Computed values

Formula  Space group  System  Method  Electron work function [eV]
ZrCoGe (001) surface  P4/nmm  d_slab = 19.2 Å  PBEsol  3.14